Relaxed structures from a DFT study of gaseous TiPh(OMe)3; name: trimethoxo(phenyl)titanium

They can include metastable forms and fragments. An ion may have rearranged or come apart. Learned potentials proposed many of the starting structures.

The neutral form of TiPh(OMe)3 (9 C, 14 H, 3 O and 1 Ti atoms, singlet), relaxed in ωB97X-D3(BJ):
27
pbc="F F F"
Ti -0.454 -0.438 0.785
C 0.437 -0.205 -2.147
C 1.059 0.393 -3.249
C 1.708 1.62 -3.102
C 1.735 2.247 -1.853
C 1.113 1.643 -0.759
C 0.452 0.408 -0.884
H -0.068 -1.169 -2.278
H 1.036 -0.101 -4.225
H 2.194 2.09 -3.962
H 2.244 3.209 -1.735
H 1.147 2.15 0.213
C 1.759 -1.715 2.459
O 0.869 -0.766 1.933
H 1.478 -2.737 2.151
H 2.782 -1.508 2.101
H 1.756 -1.665 3.561
C -2.511 -2.484 -0.12
O -1.267 -1.911 0.19
H -2.574 -2.684 -1.203
H -2.633 -3.439 0.419
H -3.34 -1.811 0.162
C -1.789 1.81 2.345
O -1.589 0.789 1.403
H -2.791 1.715 2.797
H -1.721 2.795 1.852
H -1.034 1.764 3.148

The cation of TiPh(OMe)3 (9 C, 14 H, 3 O and 1 Ti atoms, charge +1, doublet), relaxed in ωB97X-D3(BJ):
27
pbc="F F F"
Ti -0.695 -0.242 0.349
C 0.546 -0.182 -2.241
C 1.935 0.009 -2.249
C 2.485 1.176 -1.707
C 1.679 2.176 -1.151
C 0.286 2.024 -1.131
C -0.2 0.816 -1.621
H 0.085 -1.077 -2.67
H 2.58 -0.751 -2.698
H 3.569 1.32 -1.739
H 2.127 3.088 -0.749
H -0.372 2.799 -0.727
C 1.9 -1.374 1.565
O 0.841 -0.545 1.119
H 2.067 -1.202 2.639
H 1.654 -2.433 1.392
H 2.814 -1.112 1.01
C -2.643 -2.568 -0.169
O -1.517 -1.703 -0.13
H -3.523 -2.063 0.258
H -2.847 -2.84 -1.215
H -2.418 -3.478 0.407
C -2.085 1.668 2.344
O -1.71 0.857 1.242
H -2.932 1.2 2.866
H -2.392 2.657 1.97
H -1.237 1.78 3.037

The anion of TiPh(OMe)3 (9 C, 14 H, 3 O and 1 Ti atoms, charge -1, doublet), relaxed in ωB97X-D3(BJ):
27
pbc="F F F"
Ti -0.296 -0.062 1.533
C -0.364 1.052 -1.404
C 0.101 1.433 -2.668
C 1.46 1.316 -2.98
C 2.334 0.819 -2.009
C 1.849 0.448 -0.748
C 0.485 0.545 -0.393
H -1.439 1.152 -1.203
H -0.6 1.821 -3.417
H 1.832 1.61 -3.968
H 3.403 0.722 -2.235
H 2.567 0.07 -0.009
C 2.01 -1.696 2.444
O 1.198 -0.575 2.57
H 1.537 -2.497 1.837
H 2.98 -1.45 1.962
H 2.244 -2.135 3.437
C -1.613 -2.23 -0.103
O -1.353 -1.602 1.108
H -0.942 -1.888 -0.918
H -1.493 -3.333 -0.02
H -2.656 -2.05 -0.446
C -2.673 1.714 1.51
O -1.492 1.288 2.105
H -3.169 0.907 0.928
H -2.505 2.564 0.814
H -3.404 2.057 2.273

The neutral form of TiPh(OMe)2 (8 C, 11 H, 2 O and 1 Ti atoms, doublet), relaxed in ωB97X-D3(BJ):
22
pbc="F F F"
Ti 0.105 0.426 -1.105
C -0.393 -1.68 1.096
C -0.536 -2.18 2.394
C -0.392 -1.324 3.488
C -0.105 0.027 3.281
C 0.036 0.517 1.98
C -0.104 -0.321 0.855
H -0.51 -2.37 0.252
H -0.761 -3.239 2.554
H -0.502 -1.712 4.506
H 0.009 0.699 4.138
H 0.26 1.581 1.841
C -0.225 -1.563 -3.567
O -0.109 -0.779 -2.416
H -0.226 -0.934 -4.475
H -1.165 -2.142 -3.544
H 0.617 -2.272 -3.637
C 0.811 3.497 -1.54
O 0.496 2.172 -1.226
H 0.036 4.179 -1.15
H 0.88 3.638 -2.633
H 1.779 3.779 -1.092

The cation of TiPh(OMe)2 (8 C, 11 H, 2 O and 1 Ti atoms, charge +1, singlet), relaxed in ωB97X-D3(BJ):
22
pbc="F F F"
Ti -0.394 0.296 1.04
C -1.391 -0.259 -1.005
C -1.949 -0.591 -2.248
C -1.078 -0.886 -3.291
C 0.314 -0.852 -3.101
C 0.859 -0.52 -1.864
C -0.008 -0.222 -0.808
H -2.128 -0.03 -0.19
H -3.032 -0.618 -2.392
H -1.483 -1.15 -4.271
H 0.976 -1.091 -3.937
H 1.942 -0.493 -1.721
C 0.724 -1.797 3.084
O 0.106 -0.942 2.13
H -0.038 -2.132 3.804
H 1.517 -1.246 3.609
H 1.148 -2.665 2.56
C 0.817 3.097 1.74
O 0.159 1.899 1.346
H 1.279 3.556 0.854
H 1.587 2.862 2.489
H 0.073 3.783 2.171

The anion of TiPh(OMe)2 (8 C, 11 H, 2 O and 1 Ti atoms, charge -1, triplet), relaxed in ωB97X-D3(BJ):
22
pbc="F F F"
Ti 0.128 0.496 -1.289
C -0.409 -1.631 1.013
C -0.548 -2.139 2.31
C -0.37 -1.301 3.418
C -0.052 0.044 3.196
C 0.083 0.531 1.89
C -0.088 -0.279 0.74
H -0.558 -2.32 0.17
H -0.798 -3.197 2.462
H -0.477 -1.69 4.437
H 0.092 0.718 4.051
H 0.335 1.592 1.757
C -0.36 -1.814 -3.527
O -0.176 -0.887 -2.532
H -1.198 -1.543 -4.207
H -0.596 -2.821 -3.117
H 0.544 -1.934 -4.165
C 0.895 3.657 -1.325
O 0.566 2.329 -1.216
H 0.127 4.238 -1.883
H 1.861 3.811 -1.856
H 0.998 4.142 -0.329
